Q: What does r2SCAN+rVV10 shifted to the HSE06 gap give for trigonal AgMgBr3 [#162]?
A: The refractive index at 589 nm (across c) is 2.02 and the refractive index at 589 nm (along c) is 1.95.

Task: estimate the r2SCAN+U shifted to the HSE06 gap result for Fe5O8 [C2/m].
Answer: refractive index at 589 nm (along b) 2.45, refractive index at 589 nm (along a) 2.58 and refractive index at 589 nm (perpendicular to the ab plane) 2.86

Task: estimate the r2SCAN+rVV10 shifted to the HSE06 gap result for monoclinic NaOsBr5 [#15].
Answer: refractive index at 589 nm (along b) 2.47, refractive index at 589 nm (nearly perpendicular to the bc plane) 2.48 and refractive index at 589 nm (at 4° from c) 2.95

Task: estimate the r2SCAN+rVV10 shifted to the HSE06 gap result for tetragonal K5AuPoO2 [#123].
Answer: refractive index at 589 nm (across c) 1.88 and refractive index at 589 nm (along c) 2.06